Calculated properties

Calculations on intact adsorbed MoO2Cl2 on bare In0.5Ga0.5As(110) (coverage 0.69 per nm²) with r²SCAN on r²SCAN+rVV10 geometries (remark: the alloy is an ordered stand-in) yield a shift of the vacuum level by the adsorbate (relative to the adsorbate-free surface) of 0.33 eV.
Calculations on the adsorbed product of the step Ge-H* + SiH(NMe2)3 → Ge-SiH(NMe2)2* + HNMe2 on Ge(100)-(2×1):H with H–Ge–Ge–H dimers (coverage = 0.78/nm2) with r²SCAN on r²SCAN+rVV10 geometries (remark: the product may have lower forms) yield a shift of the vacuum level by the adsorbate (relative to the adsorbate-free surface) of -0.45 eV.
Calculations on intact adsorbed hexafluoroacetylacetone (enol) on bare, unpassivated (111) Cu2O (coverage = 0.81/nm2) with r²SCAN on r²SCAN+rVV10 geometries (remark: another termination may be more stable; the surface is metastable, as it has a lower form; includes a rearrangement of the slab; at best metastable, as a reacted form is lower) yield a shift of the vacuum level by the adsorbate (relative to the adsorbate-free surface) of 0.44 eV.
Calculations on intact adsorbed SiH2(NHtBu)2 on dehydrated a-SiO2 surface carrying free OH groups (1.4 per nm²) alongside strained, exposed Si atoms (coverage = 0.69/nm2) with r²SCAN on r²SCAN+rVV10 geometries (remark: one small patch, and a learned potential made the glass; the surface is metastable, as it has a lower form) yield a shift of the vacuum level by the adsorbate (relative to the adsorbate-free surface) of -1.33 eV.
With r²SCAN on r²SCAN+rVV10 geometries, we obtain for intact adsorbed SiF4 on clean monoclinic HfO2(-111) surface (coverage = 0.76/nm2) (remark: at best metastable, as a reacted form is lower) a shift of the vacuum level by the adsorbate (relative to the adsorbate-free surface) of 0.63 eV.
With r²SCAN on r²SCAN+rVV10 geometries, we obtain for the adsorbed product of the step O-H* + Si2Cl6 → O-Si(SiCl3)Cl2* + HCl (SiCl3 = trichlorosilyl) on AlN(10-10) surface with every topmost Al capped by one OH and every topmost N by one H (coverage = 1.08/nm2) (remark: the surface is metastable, as it has a lower form; the product may have lower forms) a shift of the vacuum level by the adsorbate (relative to the adsorbate-free surface) of 0.54 eV.
Calculations on the adsorbed product of the step O-H* + O-TaCl4* → (O)2TaCl3* + HCl (earlier: TaCl5 binds at O-H and loses Cl as HCl) on hydroxylated (0001) surface of α-Al2O3 with a bridging OH density of 15.3 nm⁻² (coverage = 0.73/nm2) with r²SCAN on r²SCAN+rVV10 geometries (remark: the product may have lower forms) yield a shift of the vacuum level by the adsorbate (relative to the adsorbate-free surface) of 1.43 eV.
Calculations on intact adsorbed ZnEt2 on (0001) face of wurtzite-structure ZnO after hydroxylation, carrying 5.6 OH bridges per nm² (coverage = 0.92/nm2) with r²SCAN on r²SCAN+rVV10 geometries (remark: the slab has an unscreened polarization field; at best metastable, as a reacted form is lower; a bond of the surface opens) yield a shift of the vacuum level by the adsorbate (relative to the adsorbate-free surface) of 0.83 eV.
Calculations on the adsorbed product of the step O-H* + Ti(NEtMe)4 → O-Ti(NEtMe)3* + HNEtMe on hydroxylated anatase TiO2(001) at a terminal OH coverage of 4.7 nm⁻² (coverage = 0.78/nm2) with r²SCAN on r²SCAN+rVV10 geometries (remark: the real surface's full reconstruction is left out; the product may have lower forms) yield a shift of the vacuum level by the adsorbate (relative to the adsorbate-free surface) of -0.62 eV.
With r²SCAN on r²SCAN+rVV10 geometries, we obtain for intact adsorbed H2S on hydroxylated monoclinic ZrO2(-111) surface (4.5 bridging OH/nm²) (coverage = 0.75/nm2) (remark: at best metastable, as a reacted form is lower) a shift of the vacuum level by the adsorbate (relative to the adsorbate-free surface) of -0.05 eV.
With r²SCAN on r²SCAN+rVV10 geometries, we obtain for the adsorbed product of the step O-In(acac)2* + H2O → O-In(OH)(acac)* + Hacac (earlier: In(acac)3 binds at O-H and loses acac as Hacac) on OH-terminated amorphous InGaZnO4 (6.9 OH nm⁻²) (coverage = 0.86/nm2) (remark: one small patch, and a learned potential made the glass; the surface is metastable, as it has a lower form; the product may have lower forms) a shift of the vacuum level by the adsorbate (relative to the adsorbate-free surface) of 0.18 eV.
With r²SCAN on r²SCAN+rVV10 geometries, we obtain for reacted SiH4 (split into SiH3 (on N) and H (on Si)) on pristine β-Si3N4(10-10) (coverage = 0.76/nm2) (remark: other products may be lower) a shift of the vacuum level by the adsorbate (relative to the adsorbate-free surface) of -0.34 eV.
Calculations on the adsorbed product of the step O-H* + SiH2(NEt2)2 → O-SiH2(NEt2)* + HNEt2 on OH/H-terminated Si(100)-(2×1) (one of each per dimer, all OH on the same side of the dimer row) (coverage = 0.85/nm2) with r²SCAN on r²SCAN+rVV10 geometries (remark: the surface is metastable, as it has a lower form; the product may have lower forms) yield a shift of the vacuum level by the adsorbate (relative to the adsorbate-free surface) of -0.39 eV.